Calculated properties

[r2SCAN meta-GGA] Al8Zn2Cr in C2/m: ρλ figure of merit along the worst transport axis = 13.1 ×10⁻¹⁶ Ω m², transport spin polarization = 2 %
[r2SCAN meta-GGA] MnPd3Zn2 in P4/mmm: ρλ figure of merit along the worst transport axis = 22.4 ×10⁻¹⁶ Ω m²